a-WO3 surface (4.1 OH nm⁻²) representing the native oxide of tungsten, reaction HfCp(OMe)3 → Hf(C5H5)(OMe)2* + OMe* (HfCp(OMe)3 = (cyclopentadienyl)trimethoxohafnium), surface cell area 1.46 nm² by optB88-vdW//r2SCAN+rVV10 (remark: r2SCAN+rVV10 missed its lab check on barriers; a lower path may exist; one patch of a glass that a learned potential made; other bonds change too) -> transition-state energy relative to the separated reactants -1.59 eV
organosilicate glass (SiCOH) with two methyl groups to three Si (modelled as Si27C18O45H54), reaction Si-O + HBr → Si-Br + H-O of one molecule with one Si-O bond, at one 1.65 Å bond picked for a low transition state, with the attacked Si bonded to 3 O and 1 C, and the leaving O to 2 Si at an angle of 127° to the bond by r2SCAN+rVV10 (remark: barely checked against measurements; the glass is a bond-switching model; probably about 0.2 eV too low, to judge by coupled cluster on molecules) -> E(TS) − E(free molecule) − E(empty glass) 0.72 eV, E_act with respect to the molecule's most favorable state next to the bond 0.87 eV
amorphous SiO2 surface with an OH density of 4.1 nm⁻², reaction O-H* + Ru(EtCp)2 → O-Ru(EtCp)* + EtCpH (Ru(EtCp)2 = bis(ethylcyclopentadienyl)ruthenium) at a full inhibitor layer of pivalic acid (bound by tBuCOOH + OH* → C5H9O2* + H2O; 2.8 per nm²), less one molecule per cell,, surface cell area 1.45 nm² by r2SCAN+rVV10 (remark: not checked against measurements; an unconfirmed saddle; one patch of a glass that a learned potential made; the slab has a lower form) -> transition-state energy relative to the separated reactants 1.10 eV, activation barrier from the adsorbed state 2.05 eV
amorphous HfO2 surface with an OH density of 6.7 nm⁻², reaction O-H* + Hf(MeCp)2Me(OMe) → O-Hf(MeCp)2Me* + MeOH (Hf(MeCp)2Me(OMe) = methoxo(methyl)bis(methylcyclopentadienyl)hafnium) at a full inhibitor layer of bis(dimethylamino)dimethylsilane (bound by SiMe2(NMe2)2 + H* → SiC4H12N* + C2H7N; 1.7 per nm²), surface cell area 1.19 nm² by r2SCAN+rVV10 (remark: not checked against measurements; a surface atom is drawn up, over an unknown barrier; from a constrained structure, not a true saddle; one patch of a glass that a learned potential made) -> transition-state energy relative to the separated reactants 1.18 eV, activation barrier from the adsorbed state 1.89 eV, transition-state energy difference between the inhibited and uninhibited surfaces (inhibited − uninhibited, each at its best site) 1.89 eV
amorphous Al2O3 surface with an OH density of 7.2 nm⁻², reaction O-[C3H9Si]* + Mo(MeCp)(CO)2(NO) → O-Mo(CO)2(NO)* + [C3H9Si]MeCp (Mo(MeCp)(CO)2(NO) = dicarbonyl(methylcyclopentadienyl)(nitrosyl)molybdenum) at a full inhibitor layer of (dimethylamino)trimethylsilane (bound by SiMe3(NMe2) + H* → SiC3H9* + C2H7N; 2.7 per nm²), surface cell area 1.11 nm² by ωB97M-V//r2SCAN+rVV10 (remark: not checked against measurements; one patch of a glass that a learned potential made; the slab has a lower form) -> transition-state energy relative to the separated reactants 2.48 eV, activation barrier from the adsorbed state 3.34 eV, ΔE, separated reactants → adsorbed products 1.44 eV, ΔE, separated reactants → separated products 2.56 eV
bare Mo(110), reaction MoO2Cl2 → MoO2Cl* + Cl* at a full inhibitor layer of 1,3-dimethylimidazol-2-ylidene (bound by IMe → C5H7N2* + ½ H2; 2.6 per nm²), less one molecule per cell,, 1.54 nm² cell by optB88-vdW//r2SCAN+rVV10 (remark: not checked against measurements; a structure isn't fully relaxed; from a constrained structure, not a true saddle; its electronic state is in doubt) -> transition-state energy relative to the separated reactants -3.96 eV, activation barrier from the adsorbed state 0.81 eV
clean TiN (100) facet, reaction Ru(dmbd)(CO)3 → Ru(CO)3* + dmbd* (Ru(dmbd)(CO)3 = tricarbonyl(2,3-dimethylbutadiene)ruthenium) at a full inhibitor layer of butanal (bound by butanal → C4H7O* + ½ H2; 5.6 per nm²), less one molecule per cell,, surface cell area 1.78 nm² by rev-vdW-DF2//r2SCAN+rVV10 (remark: not checked against measurements; from a constrained structure, not a true saddle; the inhibitors move aside, over an unknown barrier) -> transition-state energy relative to the separated reactants 3.92 eV, transition-state energy difference between the inhibited and uninhibited surfaces (inhibited − uninhibited, each at its best site) 4.41 eV
hydroxylated monoclinic ZrO2(-111), with 4.5 bridging OH per nm², reaction O-H* + Hf(OtBu)4 → O-Hf(OtBu)3* + tBuOH (Hf(OtBu)4 = tetrakis(tert-butoxo)hafnium), 1.33 nm² cell by ωB97M-V//r2SCAN+rVV10 (remark: r2SCAN+rVV10 missed its lab check on barriers) -> transition-state energy relative to the separated reactants -2.30 eV
a-Si3N4 with an areal density of 4.3 per nm² for NH2 and 4.3 per nm² for NH, reaction N-H* + Ru(tmm)(CO)3 → N-Ru(CO)3(tmm·H)* (Ru(tmm)(CO)3 = tricarbonyl(trimethylenemethane)ruthenium) at a full inhibitor layer of 2,2,6,6-tetramethyl-3,5-heptanedione (enol) (bound by Hthd + NH2* → C11H19O2* + NH3; 1.7 per nm²), surface cell area 1.16 nm² by r2SCAN+rVV10 (remark: not checked against measurements; from a constrained structure, not a true saddle; its edge-sharing tetrahedra may be unusually reactive; one patch of a glass that a learned potential made; the slab has a lower form) -> transition-state energy relative to the separated reactants 3.82 eV, activation barrier from the adsorbed state 4.35 eV, transition-state energy difference between the inhibited and uninhibited surfaces (inhibited − uninhibited, each at its best site) 3.45 eV
borosilicate glass (BSG) with 4 B atoms per 15 Si atoms (Si30B8O72 cell), reaction B-O + HF → B-F + H-O of one molecule with one B-O bond, a single 1.38 Å bond, picked for its low product energy, between the attacked B (bound to 3 O) and the leaving O (bound to 2 B, bond angle 130°) by rev-vdW-DF2 on r2SCAN+rVV10 geometries (remark: barely checked against measurements; the glass is a bond-switching model; probably about 0.2 eV too low, to judge by coupled cluster on molecules) -> E(TS) − E(free molecule) − E(empty glass) 0.40 eV, E_act with respect to the molecule's most favorable state next to the bond 0.74 eV
clean (0001) facet of Ru, reaction [C4H9S]* + AlMe2(OiPr) → Me* + [C4H9S]AlMe(OiPr)* (AlMe2(OiPr) = isopropoxodimethylaluminium) at a full inhibitor layer of butanethiol (bound by BuSH → C4H9S* + ½ H2; 5.7 per nm²), less one molecule per cell,, surface cell area 1.57 nm² by optB88-vdW//r2SCAN+rVV10 (remark: not checked against measurements; the top may be a constrained point on the way into the layer) -> transition-state energy relative to the separated reactants -0.44 eV
amorphous Hf2Si2O5N2, reaction Si-N + NH3 → Si-NH2 + H-N of one molecule with one Si-N bond, at one 1.72 Å bond picked as typical, with the attacked Si bonded to 2 O and 2 N, and the leaving N to 3 Si at angles of 109° and 128° to the bond by PBE0-D3(BJ) on r2SCAN+rVV10 geometries (remark: barely checked against measurements; a learned potential made the glass; other bonds change too; probably about 0.2 eV too low, to judge by coupled cluster on molecules; the search is unsure in glasses with a metal; the attacked bond doesn't fully break) -> E(TS) − E(free molecule) − E(empty glass) 2.08 eV, E_act with respect to the molecule's most favorable state next to the bond 1.87 eV
clean (110) facet of W, reaction Mo(PhEt)2 → C16H19Mo* + H* (by C-H scission; Mo(PhEt)2 = bis(ethylbenzene)molybdenum) at a full inhibitor layer of aniline (bound by aniline → C6H6N* + ½ H2; 2.0 per nm²), surface cell area 1.48 nm² by optB88-vdW//r2SCAN+rVV10 (remark: not checked against measurements; a structure isn't fully relaxed) -> transition-state energy relative to the separated reactants -0.76 eV, transition-state energy difference between the inhibited and uninhibited surfaces (inhibited − uninhibited, each at its best site) 2.13 eV, ΔE, separated reactants → adsorbed products -1.43 eV
clean (111) facet of Cu, reaction Ru(tmm)(CO)3 → Ru(tmm)(CO)2* + CO* (Ru(tmm)(CO)3 = tricarbonyl(trimethylenemethane)ruthenium) at a full inhibitor layer of iodoethane (bound by EtI → C2H5* + I*; 2.7 per nm²), less one molecule per cell,, surface cell area 1.48 nm² by rev-vdW-DF2//r2SCAN+rVV10 (remark: not checked against measurements; the inhibitors move aside, over an unknown barrier) -> transition-state energy relative to the separated reactants -0.07 eV, activation barrier from the adsorbed state 0.55 eV, transition-state energy difference between the inhibited and uninhibited surfaces (inhibited − uninhibited, each at its best site) 0.00 eV, ΔE, separated reactants → adsorbed products -0.60 eV
Si(100)-2×1:H, with a single H on every dimer atom, reaction Si-H* + MoCl5 → Si-MoCl4* + HCl at a full inhibitor layer of butylphosphonic acid (bound by BuPO3H2 + H* → PC4H10O3* + H2; 5.1 per nm²), less one molecule per cell,, surface cell area 1.18 nm² by optB88-vdW//r2SCAN+rVV10 (remark: not checked against measurements; a higher saddle may lie on the way; an unconfirmed saddle) -> transition-state energy relative to the separated reactants 2.27 eV, activation barrier from the adsorbed state 3.16 eV, transition-state energy difference between the inhibited and uninhibited surfaces (inhibited − uninhibited, each at its best site) 2.33 eV
amorphous Al2SiO5, reaction Si-O + HF → Si-F + H-O of one molecule with one Si-O bond, lowest found in a search over such bonds by r2SCAN on r2SCAN+rVV10 geometries (remark: barely checked against measurements; a learned potential made the glass; probably about 0.2 eV too low, to judge by coupled cluster on molecules; the search is unsure in glasses with a metal; the molecule may have easier ways to react; the attacked bond doesn't fully break) -> E(TS) − E(free molecule) − E(empty glass) -0.09 eV
amorphous SiO2 (OH/Si = 1/6, modeled as Si36O75H6), reaction Si-O + NH3 → Si-NH2 + H-O of one molecule with one Si-O bond, one bond chosen as representative, 1.62 Å long, coordination 4 O at the attacked Si and 2 Si at the leaving O, angle at that O 137° by rev-vdW-DF2 on r2SCAN+rVV10 geometries (remark: barely checked against measurements; the glass is a bond-switching model; probably about 0.2 eV too low, to judge by coupled cluster on molecules) -> E(TS) − E(free molecule) − E(empty glass) 1.43 eV, E_act with respect to the molecule's most favorable state next to the bond 1.52 eV